First-principles data

MnCr2O5 (space group C2/c, no. 15)
functional: r2SCAN+U
calculated density: 5.07 g/cm^3

orthorhombic SnSe (space group Pnma, no. 62)
functional: r2SCAN+rVV10
calculated density: 6.04 g/cm^3
energy above the convex hull of competing phases: -92 meV/atom
cohesive energy: 3.56 eV/atom
measured: density 6.18 g/cm³ (orthorhombic), cohesive energy 619 kJ/mol (heats of formation)

fluorite-type ScH2
functional: GGA-PBEsol
calculated density: 2.96 g/cm^3
electronic density of states at the Fermi level N(E_F): 0.23 per eV per atom
measured: density 2.851 g/cm³ (X-ray)

KLi4Eu2Sb4 (space group Immm, no. 71)
functional: r²SCAN
calculated density: 4.96 g/cm^3
energy above the convex hull of competing phases: 27 meV/atom
cohesive energy: 2.87 eV/atom
electronic density of states at the Fermi level N(E_F): 0.56 per eV per atom

tetragonal perovskite PbVO3
functional: r²SCAN
calculated density: 7.44 g/cm^3
energy above the convex hull of competing phases: 25 meV/atom
cohesive energy: 5.33 eV/atom

CaPt2Si2 (space group I4/mmm, no. 139), no spin
functional: r²SCAN
calculated density: 9.27 g/cm^3
cohesive energy: 5.52 eV/atom
electronic density of states at the Fermi level N(E_F): 0.47 per eV per atom

GeC6F3 (space group P1, no. 1), no spin
functional: r2SCAN+rVV10
calculated density: 2.62 g/cm^3
cohesive energy: 6.24 eV/atom
electronic density of states at the Fermi level N(E_F): 0.00 per eV per atom

MgSnP2 (space group P4_12_12, no. 92)
functional: r²SCAN
calculated density: 3.25 g/cm^3
energy above the convex hull of competing phases: 64 meV/atom
cohesive energy: 3.29 eV/atom